DFT results

DFT-r2SCAN predicts that orthorhombic Zn5Au2Ba (Immm) has a heat of formation of -0.32 eV atom⁻¹.
r2SCAN+U+rVV10 predicts that triclinic FeSeCl7 (P1) has a heat of formation of -0.69 eV atom⁻¹.
DFT-r2SCAN gives tetragonal Cu3KRb4F12 (I4/mmm) a heat of formation of -2.47 eV atom⁻¹.
DFT-r2SCAN gives tetragonal Pd6VMg (P4/mmm) a heat of formation of -0.40 eV atom⁻¹.